| Compound | Case | Method | Remark | Activation energy of the forward reaction [eV] |
|---|---|---|---|---|
| normal As–As bond in the vicinity of the GaAs(001)/Al2O3 interface (GaAs with As termination) | 1.0 Å into the GaAs from interface 1, the upper As-terminated (001) face of GaAs against Al2O3, total charge 0, reaction: As-As + NH3 → As-NH2 + H-As | RPBE | one path at one site in one model; not checked against measurements | 1.73 |
| oxygen vacancy (V_O) in the vicinity of the GeO2/Ge(001) interface | 0.6 Å into the amorphous GeO2 from interface 1, total charge 0, reaction: among the atoms of Ge-Ge + NH3, a step that breaks N-H and forms Ge-H | r2SCAN+rVV10 | one path at one site in one model; a more direct path may be much lower; an end point may not be fully relaxed; the path dips below its start; not checked against measurements | 0.39 |